Simulation summary

| Compound | Space group | Theory | Remark | Net magnetic moment [μB/atom] |
|---|---|---|---|---|
| TaMn | Pm-3m, #221 | r2SCAN | - | 0.00 |
| AlTa2O6 | P42/mnm | r2SCAN+rVV10 | - | 0.00 |
| Tm2MoO6 | C2/c, #15 | r2SCAN | 4f moments left out | 0.00 |
| Hf5Ge3B | P63/mcm, #193 | r2SCAN | - | 0.00 |
| La3Pd7Ge4 | Immm, #71 | r2SCAN | - | 0.00 |
| Nb5Ga | Cmmm, #65 | r2SCAN | - | 0.00 |
| Cs2Se2 | Pbam, #55 | r2SCAN+rVV10 | - | 0.00 |
| V2Cu3Sb4 | P63/mmc, #194 | r2SCAN | - | 0.00 |